Simulation summary

Compound; Case; Theory; Remark; Result
bilayer of H-WSTe (Te-W-S from the bottom) on WSe2 midway between AbA BaB and AbA CbC stacking; sites lettered from the bottom, anions in capitals, strained to a common lattice; rev-vdW-DF2; "not checked against measurements; sensitive to the choice of valence shells"; "E − E(AbA BaB) 34.83 meV per unit cell; interlayer gap Δz between the interfacial atomic planes 3.520 Å"
a single Pt adatom on bare cubic TaN(100), distorted; unreacted with the surface; RPBE; "the same calculation in r2SCAN+rVV10 missed its lab check; a soft, vacancy-free slab, unlike the real crystal"; atomic binding energy to the surface, referenced to the atom in vacuum (positive if bound) 4.21 eV
H/Si0.5Ge0.5(100)-(2×1) (two H per dimer, one on each atom); Mo(CO)6 adsorbed, 1.22 nm² cell, gas at 10 Pa; transition-state theory on optB88-vdW//r2SCAN+rVV10; "not checked against measurements; one random arrangement of the alloy"; log10 θeq of the intact molecule at 250 °C, neglecting reactions -8.4
Cl dopant at the O site of amorphous In-Zn-O with cation ratio In:Zn = 1:3; at an O site originally bonded to Zn at 1.98 Å, Zn at 2.03 Å, Zn at 2.04 Å, In at 2.06 Å, Fermi level at the conduction band minimum, against ½Cl2 and ½O2; HSE06 (relaxed in HSE06); "a learned potential made the glass; not checked against measurements; one site in one model"; charged-state formation energy (q = +1) 1.68 eV